Calculated properties

[HSE06 at r2SCAN's lattice] α-Al2O3 (R-3c), C on Al's site next to Cl on O's site, charge +2, C1 symmetry, local vibrational mode: the highest of 3, mainly a stretch of O-C (remark: its lab check passed, but had no case like this): mode frequency (harmonic) = 1505 cm-1
[HSE06 on r2SCAN geometries] amorphous In-Ga-Zn-O (In:Ga:Zn = 5:1:3), In atom (bonded to 5 O; to 6 O without the defect; 2.32 Å from the defect) at an O vacancy holding one H (charge +1; as H on metal; the missing O was bonded to 3 In and 1 Zn; nearest metals Zn at 1.8 Å, In at 2.2 Å, In at 2.3 Å, In at 2.5 Å and In at 3.6 Å) (remark: such values missed their lab check, which had only other elements; a learned potential made the glass): ¹¹⁵In nuclear quadrupole coupling constant (C_Q) = -217 MHz
[DFT (LDA)] rock salt Al0.75Sc0.25N with Y on 8.33% of the cation sites, stress-free, one quasi-random Al32Sc12Y4N48 cell (remark: the same calculation in HSE06 missed its lab check): calculated electronic band gap (counting any defect levels) = 1.0 eV
[PBEsol on r2SCAN+rVV10 geometries] isolated slab with 6 metal-atom layers built from bulk P21/c ZrO2 in the (100) orientation, with 2 × (O added as a peroxide) on each face per 28 Å² cell (remark: not checked against measurements): surface formation energy (mean of both faces, relative to the crystal and free O2 at 0 K) = 1.8 J/m², energy above the monoclinic bulk (space group P21/c), with O2 referenced to the free molecule at 0 K = 517.4 meV per cation, reaction energy per O added to the bare film as a peroxide from O2 (negative if favourable) = 0.172 eV, vacuum-level difference ΔE_vac between the two sides (absolute value) = 0.00 eV
[LC-ωPBE-D3(BJ)/SMD//B3LYP-D4] NH3-induced splitting of Hf(OH)3-OHf(OH)3 (HfO2 model cluster) at its Hf–O bond under aqueous conditions, 3 further explicit waters, etchant at 1 mol/L, a path on which the metal first binds the new group (remark: this method missed its lab check; includes the metal's uptake of water; the metal may hold too few waters; forms with a further bridge, which can be much lower, were left out): Gibbs energy change ΔG for forming the prereaction complex from the separated reactants at 25 °C = -76.3 kJ/mol, ΔG of TS1 for Hf-N bond formation at 25 °C with respect to the separate reactants = -56.3 kJ/mol, ΔG(separated reactants → intermediate) at 25 °C, with the bond still intact and a new ligand other than water on the metal = -113.2 kJ/mol, Gibbs free energy change ΔG on going from the separated reactants to the second TS (Hf–O scission) at 25 °C = -45.2 kJ/mol, G_rel of the product complex (25 °C, reference: infinitely separated reactants) = -57.9 kJ/mol
[ωB97M-V with measured sublimation enthalpies] reaction Ir(acac)3(g) + 69/2 H2O2(g) → Ir(s) + 15 CO2(g) + 45 H2O(g), acac: acetylacetonate (remark: this method missed its lab check): Δ_rH(298 K) = -112.49 eV
[r2SCAN-D4/SMD//B3LYP-D4] aqueous cleavage of the Si-O bond of Si(OPO(OH)2)(OSiH3)2-OSiH3 (a cluster model of SiO2) by acid hydrolysis with H3O⁺, 3 further explicit waters, etchant at 1 mol/L, associative path (remark: this method missed its lab check; probably too high, as the hydronium must stay beside the bond): G_rel of the product complex (25 °C, reference: infinitely separated reactants) = 20.8 kJ/mol
[HSE06 on r2SCAN geometries] InGaZnO4 (amorphous, low density, 5.53 g/cm³), Ga atom (bonded to 4 O; 3.67 Å from the defect) at an O vacancy (charge 0; the missing O was bonded to 1 In, 2 Ga and 1 Zn; nearest metals Zn at 1.5 Å, Ga at 1.7 Å, Ga at 2.3 Å, In at 2.4 Å and Ga at 3.7 Å) (remark: such values missed their lab check; a learned potential made the glass): ⁷¹Ga quadrupolar coupling constant C_Q = -20.1 MHz
[DFT-HSE06] tetragonal BaTiO3 (P4mm), Cr on Ba's site, with the pure elements as reservoirs (remark: the perfect host is probably unstable at 0 K; a hybrid suits this metal reservoir poorly; not checked against measurements): ΔH_f (E_F = E_VBM + E_g/2) = 2.88 eV, favoured charge state with the Fermi energy at the middle of the band gap = 1 e, defect formation energy at the valence band maximum (q = +4) = -1.49 eV, defect formation energy at the valence band maximum (q = +3) = -1.45 eV, defect formation energy at the valence band maximum (q = +1) = 1.19 eV, defect formation energy at the valence band maximum (q = 0) = 3.42 eV
[LC-ωPBE-D3(BJ)/SMD//B3LYP-D4] aqueous cleavage of the Si-Si bond of SiH(OSiH3)(SiH3)-SiH3 (a cluster model of silicon's native oxide) by water, 3 further explicit waters, in pure water, associative path (remark: this method missed its lab check; in ωB97M-V/SMD it lies below a neighboring minimum, so is no barrier from that side): ΔG of TS2 vs. separated reactants (H transfer, 25 °C) = 85.5 kJ/mol
[DFT-r2SCAN] amorphous In-Ga-Zn oxide (In:Ga:Zn = 3:1:2), In atom (bonded to 6 O; 3.69 Å from the defect) at an O vacancy holding two H (charge 0; as two H on metals; the missing O was bonded to 2 In, 1 Ga and 1 Zn; nearest metals In at 2.1 Å, In at 2.1 Å, Ga at 2.3 Å, Zn at 2.8 Å and Ga at 3.3 Å) (remark: such values missed their lab check, which had only other elements; a learned potential made the glass; includes a lasting rearrangement of the glass; the sign means little, as η is near 1): ¹¹⁵In nuclear quadrupole coupling constant (C_Q) = 374 MHz, η_Q = 0.91
[ωB97M(2)//PBE0-D3(BJ)] gaseous Co(iPr-amd)3, iPr-amd: N,N'-diisopropylacetamidinato: ΔE_ST (E_T − E_S) = 100.7 kJ/mol
[r2SCAN on HSE06 geometries] diamond cubic Si (Fd-3m), interstitial Mo, charge +1, spin 1/2, about C3v symmetry, nucleus: Si with 4 Si at 2.34 to 2.39 Å and 1 Mo at 2.49 Å, 2.49 Å from the atom with the most spin (remark: sensitive to the k-mesh; rough, as it's sensitive to the k-mesh; the isotropic part lacks core polarization): ²⁹Si isotropic hyperfine coupling constant = 35.0 MHz, b(²⁹Si) (A∥ = a + 2b) = -1.51 MHz
[DFT-r2SCAN] wurtzite ZnO with Mg on 66.7% of the cation sites, (0001) film at -3% biaxial strain, one quasi-random Mg32Zn16O48 cell (remark: not checked against measurements): unit-cell edge length a = 3.165 Å, lattice constant c = 5.280 Å
[transition-state theory on rev-vdW-DF2//r2SCAN+rVV10] clean TiN (100) facet, reaction HfI4 → HfI3* + I*, 1.16 nm² cell, gas at 10 Pa (remark: this method missed its lab check on sticking probabilities; the product can fall back, so it assumes a further step that takes 1 s): log10 of the site-normalized net reaction rate in s⁻¹ at 150 °C, with competing channels neglected = -11.8, log10 of the site-normalized net reaction rate in s⁻¹ at 250 °C, with competing channels neglected = -9.4, log10 of the site-normalized net reaction rate in s⁻¹ at 350 °C, with competing channels neglected = -7.8, log10 of the site-normalized net reaction rate in s⁻¹ at 450 °C, with competing channels neglected = -6.6
[r2SCAN+rVV10] wurtzite AlN:Si with 12.5% cation-site substitution and 4.17% of cation sites vacant for charge compensation, stress-free, one quasi-random Al40Si6N48 cell: ε_⊥^S (static, E ⊥ c) = 7.95, c-axis static dielectric constant, strain-clamped = 9.47
[r2SCAN+rVV10 with PBEsol's Born charges and ε∞] anatase TiO2 supercell of 12 formula units with 2 Ti replaced by La and 1 O vacancy, lowest arrangement found, stress-free, space group P1, the ideal anatase cell's axes a ≤ b, single domain at 0 K and fixed strain (remark: this method missed its lab check; the anatase cell is partly reconstructed): lowest principal static dielectric constant = 21.5, second-largest eigenvalue of the total (electronic + ionic) dielectric tensor = 27.5, largest principal component of the total (electronic + ionic) static dielectric tensor = 31.1
[ωB97M-V without VV10//ωB97X-D3(BJ)] gaseous TaClBr2, name: dibromochlorotantalum (remark: not checked against measurements; a ground state's spin is unsure): mean static electronic polarizability ⟨α⟩ = 15.6 Å^3
[r2SCAN + T-matrix and Boltzmann transport] AlN, Pb dopant on an Al site (Pb_Al), charge +1, no free-carrier scattering, averaged over directions (remark: this method missed its lab check on dopants that give free carriers; the defect's scattering is probably a little low): κ_L at 300 K with 1 × 10¹⁷ defects/cm³ = 340 W m-1 K-1, phononic thermal conductivity at 300 K with 1 × 10¹⁸ defects per cubic centimeter = 316 W m-1 K-1, lattice thermal conductivity (LTC) with 1 × 10^19 defects/cm^3 at T = 300 K = 246 W m-1 K-1, phonon thermal conductivity at 300 K and a defect density of 1 × 10²⁰ cm⁻³ = 116 W m-1 K-1, κ_ph (T = 300 K, n_def = 1 × 10²¹ cm⁻³) = 28.5 W m-1 K-1
[ωB97X-D3(BJ)] gas-phase reaction between SiCl4 and atomic H yielding SiCl3 and HCl by abstraction: entropy change of the reaction at 298 K and 1 bar = 60.8 J/(mol K), zero-point energy correction to the reaction enthalpy = 11.7 kJ/mol
[r2SCAN+rVV10] CaZrO3 perovskite, (111) film at -2% biaxial strain, space group P21/c, pseudocubic axes a ≤ b ≤ c (remark: not checked against measurements): unit-cell edge length a = 3.943 Å, unit-cell edge length b = 3.993 Å, lattice parameter c = 3.993 Å, volume per f.u. = 62.78 Å^3, average bond angle at the anions bridging octahedra = 144.4 °, maximum deviation of the cell angles from 90° = 2.1 °
[rev-vdW-DF2] CO2/Ru(10-15): shortest O–Ru bond length between adsorbate and surface = 2.13 Å, shortest C–Ru bond length between adsorbate and surface = 2.08 Å, maximum O-C bond length within the adsorbate = 1.34 Å
[optB88-vdW//rev-vdW-DF2] CCN* → CN* + C* on Al/Rh-terminated RhAl(110) (remark: the same calculation in rev-vdW-DF2 missed its lab check; the surface itself rearranges; a lower path, on which other bonds change too, may exist): barrier height from the adsorbed reactant to the transition state = 1.64 eV
[HSE06 on r2SCAN geometries] amorphous In-Ga-Zn-O (In:Ga:Zn = 1:3:2), Ga atom (bonded to 4 O at 1.85 to 1.87 Å), defect-free, quenched sample 1 (remark: such values missed their lab check; a learned potential made the glass): ⁷¹Ga quadrupolar coupling constant C_Q = 23.1 MHz